Calculated properties

Q: What does DFT (PBEsol) give for Ge substituting for Al in Fe2CoAl (F-43m) (1 in 8)?
A: The density of states within about 0.4 eV of the Fermi level is 0.814 states/eV per atom, the net spin moment of the cell is 38.19 μB and the largest spin moment on one atom is 2.543 μB.

Q: What does r2SCAN meta-GGA give for Ti-site Mg in NbTiGe (P4/nmm) (1 out of 8)?
A: The density of states within about 0.4 eV of the Fermi level is 0.669 states/eV per atom.